We ran r2SCAN on a neutral oxygen-site vacancy in Pb3Ru3O10 in I-4m2 and found that its ΔM_tot per vacancy is 0.29 μB.
When Hg8Cd7PdO16 in P21/c is calculated with HSE06, the calculated VBM–CBM gap is 1.56 eV.